First-principles data

| crystal | system | method | remark | result |
|---|---|---|---|---|
| amorphous InGaZnO_x (In/Ga/Zn molar ratio 3/2/1) | O atom (bonded to 1 In, 1 Ga and 2 Zn; to 1 Ga and 2 Zn without the defect; 3.68 Å from the defect) at an O vacancy (charge 0; the missing O was bonded to 1 In, 1 Ga and 2 Zn; nearest metals Ga at 1.7 Å, Zn at 2.0 Å, In at 2.4 Å, Zn at 2.5 Å and Ga at 3.2 Å) | HSE06 on r²SCAN geometries | such values missed their lab check; a learned potential made the glass | ¹⁷O QCC (C_Q) 3.71 MHz |
| a-Ga-Zn-O (cation ratio Ga:Zn = 1:1) | O atom (bonded to 3 Ga at 1.84 to 1.98 Å), defect-free quenched configuration #4 | r²SCAN with semicore states | such values missed their lab check; a learned potential made the glass | ¹⁷O QCC (C_Q) 5.12 MHz |
| amorphous In-Ga oxide (In:Ga = 1:5) | O atom (bonded to 1 In and 2 Ga; to 2 Ga without the defect; 3.34 Å from the defect) at interstitial H (charge -1; as a hydroxyl; nearest metals Ga at 2.4 Å, In at 2.6 Å, Ga at 2.6 Å, Ga at 2.9 Å and In at 3.2 Å) | HSE06 on r²SCAN geometries | such values missed their lab check; a learned potential made the glass; metals trap two of the electrons, and in HSE06 such forms are almost never as stable as charge +1; includes a lasting rearrangement of the glass; the sign means little, as η is near 1 | ¹⁷O QCC (C_Q) 3.74 MHz |
| amorphous InGaZnO_x (In/Ga/Zn molar ratio 1/3/6) | O atom (bonded to 1 In and 2 Zn; to 1 In and 3 Zn without the defect; 2.73 Å from the defect) at an O vacancy (charge +2; the missing O was bonded to 1 Ga and 3 Zn; nearest metals Zn at 2.2 Å, Ga at 2.3 Å, Zn at 2.5 Å, Zn at 2.6 Å and Ga at 3.1 Å) | r2SCAN | such values missed their lab check; a learned potential made the glass; includes a lasting rearrangement of the glass | ¹⁷O QCC (C_Q) 4.36 MHz; asymmetry η_Q of the quadrupole coupling tensor 0.17 |
| a-Ga-Zn-O (cation ratio Ga:Zn = 1:5) | O atom (bonded to 1 Ga and 2 Zn; 2.72 Å from the defect) at an O vacancy (charge 0; the missing O was bonded to 2 Ga and 1 Zn; nearest metals Ga at 1.6 Å, Ga at 1.8 Å, Zn at 2.5 Å, Zn at 3.0 Å and Zn at 3.4 Å) | HSE06 on r²SCAN geometries | such values missed their lab check; a learned potential made the glass | ¹⁷O QCC (C_Q) 5.37 MHz |
| a-In-Zn-O (cation ratio In:Zn = 2:1) | O atom (bonded to 2 In and 1 Zn at 1.88 to 2.13 Å), defect-free quenched configuration #6 | r²SCAN with semicore states | such values missed their lab check; a learned potential made the glass | ¹⁷O QCC (C_Q) 5.71 MHz |
| amorphous Ga-Zn oxide (Ga:Zn = 5:1) | O atom (bonded to 3 Ga; 1.90 Å from the defect) at an O vacancy (charge +2; the missing O was bonded to 3 Ga; nearest metals Ga at 1.5 Å, Ga at 2.0 Å, Ga at 2.8 Å, Ga at 3.0 Å and Ga at 3.4 Å) | r2SCAN | such values missed their lab check; a learned potential made the glass | ¹⁷O QCC (C_Q) 4.41 MHz; asymmetry η_Q of the quadrupole coupling tensor 0.44 |
| a-In-Zn-O (cation ratio In:Zn = 1:2) | O atom (bonded to 2 In and 2 Zn; to 3 In and 1 Zn without the defect; 2.25 Å from the defect) at an O vacancy holding one H (charge +1; as H on metal; the missing O was bonded to 1 In and 3 Zn; nearest metals Zn at 1.7 Å, Zn at 2.0 Å, Zn at 2.3 Å, In at 2.8 Å and In at 3.1 Å) | HSE06 on r²SCAN geometries | such values missed their lab check; a learned potential made the glass; includes a lasting rearrangement of the glass; the sign means little, as η is near 1 | ¹⁷O QCC (C_Q) -2.55 MHz |
| amorphous InGaZnO_x (In/Ga/Zn molar ratio 2/1/3) | O atom (bonded to 2 In and 2 Zn; 3.64 Å from the defect) at interstitial H (charge +1; as a hydroxyl; nearest metals Zn at 2.4 Å, Zn at 2.5 Å, In at 2.5 Å, Ga at 2.7 Å and In at 2.7 Å) | LAK on r²SCAN geometries | such values missed their lab check; a learned potential made the glass; includes a lasting rearrangement of the glass; the sign means little, as η is near 1 | ¹⁷O QCC (C_Q) 2.16 MHz |
| a-In-Ga-O (cation ratio In:Ga = 1:2) | O atom (bonded to 2 In and 2 Ga; to 1 In and 2 Ga without the defect; 3.36 Å from the defect) at interstitial H (charge +1; as a hydroxyl; nearest metals Ga at 2.5 Å, In at 2.6 Å, Ga at 2.7 Å, Ga at 2.8 Å and In at 3.2 Å) | HSE06 on r²SCAN geometries | such values missed their lab check; a learned potential made the glass | ¹⁷O QCC (C_Q) -3.40 MHz |
| a-In-Ga-O (cation ratio In:Ga = 2:1) | O atom (bonded to 1 In and 2 Ga; 3.92 Å from the defect) at interstitial H (charge +1; as a hydroxyl; nearest metals In at 2.4 Å, In at 2.4 Å, In at 3.0 Å, Ga at 3.1 Å and Ga at 3.1 Å) | r2SCAN | such values missed their lab check; a learned potential made the glass | ¹⁷O QCC (C_Q) 4.34 MHz; asymmetry η_Q of the quadrupole coupling tensor 0.31 |
| a-In-Ga-O (cation ratio In:Ga = 3:1) | O atom (bonded to 3 In and 1 Ga at 1.84 to 2.52 Å), defect-free quenched configuration #5 | LAK on r²SCAN geometries | such values missed their lab check; a learned potential made the glass; the sign means little, as η is near 1 | ¹⁷O QCC (C_Q) -3.31 MHz |
| amorphous InGaZnO_x (In/Ga/Zn molar ratio 2/3/1) | O atom (of a hydroxyl; neighbours Ga at 1.95 Å (which has 5 O), In at 2.18 Å (6 O), In at 2.51 Å (5 O); H at 0.982 Å; 0.98 Å from the defect) at interstitial H (charge -1; as a hydroxyl; nearest metals Ga at 2.5 Å, In at 2.6 Å, In at 2.7 Å, In at 3.0 Å and In at 3.2 Å) | HSE06 on r²SCAN geometries | such values missed their lab check; a learned potential made the glass; it may ionize in a larger cell; metals trap two of the electrons, and in HSE06 such forms are almost never as stable as charge +1; the sign means little, as η is near 1 | ¹⁷O QCC (C_Q) 5.96 MHz; asymmetry η_Q of the quadrupole coupling tensor 0.92 |
| amorphous In-Ga-Zn oxide (In:Ga:Zn = 3:1:1) | O atom (bonded to 1 In, 2 Ga and 1 Zn; 3.72 Å from the defect) at interstitial H (charge +1; as a hydroxyl; nearest metals Zn at 2.3 Å, Zn at 2.5 Å, In at 2.6 Å, In at 2.8 Å and In at 2.8 Å) | r2SCAN | such values missed their lab check; a learned potential made the glass; includes a lasting rearrangement of the glass | ¹⁷O QCC (C_Q) 3.10 MHz; asymmetry η_Q of the quadrupole coupling tensor 0.86 |
| a-Ga-Zn-O (cation ratio Ga:Zn = 2:1) | O atom (bonded to 2 Ga and 1 Zn; 2.72 Å from the defect) at an O vacancy holding one H (charge +1; as H on metal; the missing O was bonded to 3 Ga; nearest metals Ga at 1.7 Å, Ga at 2.1 Å, Ga at 3.0 Å, Ga at 3.0 Å and Zn at 3.1 Å) | HSE06 on r²SCAN geometries | such values missed their lab check; a learned potential made the glass | ¹⁷O QCC (C_Q) 4.58 MHz |
| a-In-Zn-O (cation ratio In:Zn = 5:1) | O atom (neighbours Zn at 2.01 Å (which has 3 O), In at 2.05 Å (6 O), Zn at 2.09 Å (4 O), In at 2.18 Å (6 O); 2.76 Å from the defect) at an O vacancy (charge 0; the missing O was bonded to 1 In and 2 Zn; nearest metals Zn at 1.6 Å, Zn at 1.6 Å, In at 1.8 Å, In at 3.1 Å and In at 3.6 Å) | r2SCAN | such values missed their lab check; a learned potential made the glass | ¹⁷O QCC (C_Q) 2.97 MHz; asymmetry η_Q of the quadrupole coupling tensor 0.80 |